When orthorhombic K3NaMg2Si2O8 (Pca2_1, orthorhombic) (temperature: 300) is calculated with Boltzmann equation in r2SCAN+rVV10, the average phonon broadening relative to mode frequency at 300 K from the BTE with the r2SCAN functional is 6.40 % and the ratio of coherence conductivity κ_c to total lattice thermal conductivity κ_L at 300 K (BTE with the r2SCAN functional) is 76.00 %.